First-principles data

- MgZnTe2 (space group I-42d, tetragonal), hole transport: HSE06 with spin–orbit coupling Seebeck coefficient (1e+18 cm⁻³ doping, 900 K) 650 μV K⁻¹, Seebeck coefficient (1e+19 cm⁻³ doping, 900 K) 452 μV K⁻¹, Seebeck coefficient (1e+20 cm⁻³ doping, 900 K) 259 μV K⁻¹, Seebeck coefficient (1e+21 cm⁻³ doping, 900 K) 103 μV K⁻¹